First-principles data

At the r2SCAN level, tetragonal GaTi5As2 [I4/mcm, No. 140] shows a modulus of elasticity in shear of 75.7 GPa, an elastic modulus of 193 GPa, a Poisson's ratio of 0.28, a ρ_calc of 6.07 g/cc, an incompressibility K of 142 GPa and an A^U of 0.57. At the r2SCAN level, monoclinic GdKGe2O6 [C2/c, No. 15] shows an energy above hull (E_hull) of 4 meV per atom, a cohesive energy of 5.37 eV/atom and a ρ_calc of 4.94 g/cc. According to r2SCAN+U, BaCr2(SeO3)4 [P-1] has an average volume per atom of 14.4 Å³/atom. At the r2SCAN level, tetragonal PtLaGeSi2 [I4mm, No. 107] shows a density of states at the Fermi level with spin-orbit coupling of 0.24 per eV per atom. According to r2SCAN, Ba2Pd4ZnIn3 [P-4m2] has an unscreened Drude plasma frequency ħω_p of 4.36 eV, a lowest unscreened intraband plasma energy over electric-field directions of 3.32 eV, a lowest plasmon energy of 10.10 eV, a plasmonic figure of merit −ε′/ε″ at 633 nm of 0.94, a total solar absorptance of an opaque surface of 35 % and a visible light transmittance of a 10 nm film of 43 %. According to r2SCAN, orthorhombic In5ZnLa6 [Cmmm, No. 65] has a bulk modulus B of 50 GPa. According to r2SCAN+rVV10, Y5RhTe4 [I4/mmm] has a bulk modulus B of 65 GPa. At the r2SCAN+rVV10 level, monoclinic Bi2AuSb2 [C2/m, No. 12] shows an average volume per atom of 27.9 Å³/atom. At the r2SCAN level, rhombohedral Al4CuIr2 [R-3m, No. 166] shows a bulk modulus B of 174 GPa. According to r2SCAN+rVV10 shifted to the HSE06 gap, monoclinic CdMgCl4 [C2/m, No. 12] has a refractive index at 589 nm nearly parallel to a* of 1.78, a b-axis refractive index at 589 nm of 1.81 and an index of refraction at 589 nm for light polarized 5° from the c-axis of 1.82. At the r2SCAN level, TaRu [Pmma] shows a DOS at E_F of 0.45 per eV per atom. At the r2SCAN level, tetragonal Ga3InRh4Sr2 [P-4m2, No. 115] shows a reflectance (λ = 450 nm) of 53 %, a reflectance (λ = 550 nm) of 59 %, a reflectance (λ = 633 nm) of 60 % and a reflectance (λ = 650 nm) of 61 %. At the r2SCAN level, NbCoPt6 [C2/m] shows a DOS at E_F of 0.63 per eV per atom. According to r2SCAN, tetragonal CuPd3Nb2 [P4/mmm, No. 123] has a 4d orbital population per Nb atom (occupied states) of 4.2, an occupied Nb 4d band centre relative to E_F of -2.27 eV, a 4d orbital population per Pd atom (occupied states) of 9.2, an occupied Pd 4d band centre relative to E_F of -3.45 eV, a 3d orbital population per Cu atom (occupied states) of 9.8 and an occupied Cu 3d band centre relative to E_F of -2.18 eV. At the r2SCAN level, monoclinic Ga3PdCa3 [C2/m, No. 12] shows a shortest Ga–Ga bond length of 2.55 Å, a shortest Pd–Ga bond length of 2.55 Å and a shortest Ca–Ga bond length of 3.10 Å. According to r2SCAN+U, rhombohedral CoNaAsO4 [R-3, No. 148] has an effective mass of conduction electrons within the a–b plane of 0.41 m0 and an electron effective mass along the c axis of 0.56 m0.